DFT results

r²SCAN predicts that CaLa₄Ga₅ (space group P4/mmm, no. 123) has a La 5d orbital occupancy per atom of 2.2, a DOS-weighted average of E − EF over occupied La 5d states of -2.00 eV, a La 4f orbital occupancy per atom of 0.2, a DOS-weighted average of E − EF over occupied La 4f states of -1.04 eV, a Ga 4s orbital occupancy per atom of 1.3 and a DOS-weighted average of E − EF over occupied Ga 4s states of -5.91 eV.
r2SCAN+U predicts that Ca2BiMnO6 (space group Cmc21) has a Bi 6s orbital occupancy per atom of 1.7, a DOS-weighted average of E − E_VBM over occupied Bi 6s states of -8.21 eV, a Bi 6p orbital occupancy per atom of 1.4, a DOS-weighted average of E − E_VBM over occupied Bi 6p states of -3.45 eV, a Mn 3d orbital occupancy per atom of 4.8 and a DOS-weighted average of E − E_VBM over occupied Mn 3d states of -4.52 eV.